First-principles data

We ran rev-vdW-DF2 on a single chlorine adatom on a free-standing 2H-WS₂ monolayer compressed biaxially by 2% (remark: not checked against measurements) and found that its E_form (neutral, from Cl₂ gas) is 0.48 eV.
We ran r2SCAN+rVV10 on Se-site W in free-standing 2H-MoSe₂ single layer (remark: a lower bound, as the guest's own compounds aren't counted; not checked against measurements) and found that its energy of formation when neutral, molybdenum-rich, taking tungsten from its bcc crystal is 5.16 eV and its energy of formation when neutral, selenium-rich, taking tungsten from its bcc crystal is 6.18 eV.
We ran HSE06 on single N adatom on a freestanding 1T-SnSe₂ monolayer (remark: the same atoms are lower as another defect; not checked against measurements) and found that its E_form (neutral, from N₂ gas) is 3.12 eV.